Simulation summary

N dangling bond backed by two Si in which O replaces the N, close to the interface of Si3N4 and the polar faces of GaN, 2.5 Å into the amorphous Si3N4 from interface 2, the N face, (000-1), of GaN against Si3N4 by DFT-r2SCAN (remark: one site in one model; one charge is only metastable; the glass itself may hold the carrier; its depth differs with its charge; the same calculation in HSE06 missed its lab check) → (0/-1) charge transition level above the VBM of GaN 3.23 eV, (0/-2) charge transition level above the VBM of GaN 3.15 eV
C on Ga's site near the interface of Al2O3 on GaN(0001), 1.3 Å into the GaN from interface 1, the Ga face, (0001), of GaN against Al2O3 by TASK (remark: one site in one model; a metastable level in HSE06; includes a wider rearrangement of the stack; the same calculation in HSE06 missed its lab check) → (-1/-2) charge transition level above the VBM of GaN 2.62 eV, (-2/-3) charge transition level above the VBM of GaN 2.75 eV
a Ga vacancy near the interface of HfO2 on GaN(0001), 1.6 Å into the GaN from interface 2, the N face, (000-1), of GaN against HfO2, at a site bonded to 4 N by DFT-r2SCAN (remark: one site in one model; a metastable level in HSE06; includes a wider rearrangement of the stack; not converged with the cell's size; the same calculation in HSE06 missed its lab check) → (+3/+2) charge transition level above the VBM of GaN 0.36 eV, (0/-3) charge transition level above the VBM of GaN 1.78 eV, (-2/-3) charge transition level above the VBM of GaN 1.09 eV
F on N's site with added H near the interface of SiO2 on the polar faces of GaN, 3.2 Å into the GaN from interface 1, the Ga face, (0001), of GaN against SiO2 by TASK (remark: one site in one model; one charge is only metastable; its depth differs with its charge; the same calculation in HSE06 missed its lab check) → (+2/+1) charge transition level above the VBM of GaN -0.40 eV
interstitial hydrogen close to the interface between Al2SiO5 and GaN(0001), 3.3 Å into the amorphous Al2SiO5 from interface 2, the N face, (000-1), of GaN against Al2SiO5, bonded to 1 O at charge +1, bonded to 2 Al at charge -1 by DFT-r2SCAN (remark: one site in one model; a metastable level in HSE06; includes a wider rearrangement of the stack; not converged with the cell's size; the same calculation in HSE06 missed its lab check) → (0/-1) charge transition level above the VBM of GaN 0.35 eV
Ga vacancy near the pseudomorphic Al0.25Ga0.75N/GaN(0001) interface, 3.5 Å into the Al0.25Ga0.75N from interface 2, the N face, (000-1), of GaN against Al0.25Ga0.75N, at a site bonded to 4 N by TASK (remark: one site in one model; one charge is only metastable; the defect moves or rebonds away from this site; includes a wider rearrangement of the stack; a broken-symmetry spin state; the same calculation in HSE06 missed its lab check) → (+2/+1) charge transition level above the VBM of GaN -0.46 eV
interstitial H in the near-interface region of a pseudomorphic Al0.5Ga0.5N/GaN(0001) heterostructure, 5.1 Å into the GaN from interface 2, the N face, (000-1), of GaN against Al0.5Ga0.5N, bonded to 1 N at charge +1, bonded to 3 Ga at charge -1 by DFT-r2SCAN (remark: one site in one model; a metastable level in HSE06; the same calculation in HSE06 missed its lab check) → (0/-1) charge transition level above the VBM of GaN 1.49 eV